Calculated properties

We ran SevenNet-l3i5 (machine-learned potential) on a (110) slab of CrN (I4/m, No. 87) (15.9 Å film) and found that its surface energy is 0.51 J/m2. We ran SevenNet-0 (machine-learned potential) on a (110) slab of WFe2Al (P4/mmm, No. 123) (8.1 Å film) and found that its surface energy is 2.03 J/m2. When a (110) slab of Mn2CoZn (F-43m, No. 216) (4.0 Å film) is calculated with DFT-HSE06 (remark: doubtful: it includes the strain energy of another functional's geometry), the surface energy is 0.38 J/m2. When the (110) surface of TaIr8 (I4/mmm) (11.6 Å film) is calculated with BLYP (remark: doubtful: it includes the strain energy of another functional's geometry), the surface energy is 2.23 J/m2.